{"compound": "Tl2SnTe", "space_group": "I-42d", "method": "r²SCAN", "remark": "without LO-TO splitting", "highest Γ-point phonon frequency [1/cm]": 160}
{"compound": "RuTi2", "space_group": "I4/mmm", "method": "PBEsol", "volume [Å³/atom]": 14.7}
{"compound": "MgTiPtIr", "space_group": "F-43m", "method": "SOGGA11", "near-Fermi-level density of states (DOS, window half-width ≈ 0.2 eV) [states/eV per atom]": 0.673, "Fermi velocity averaged over the Fermi surface [10⁵ m/s]": 4.276}
{"compound": "BaCaMg6La4", "space_group": "I4/mmm", "method": "LDA", "remark": "doubtful: it includes the strain energy of another functional's geometry", "E_f [eV per atom]": -0.05}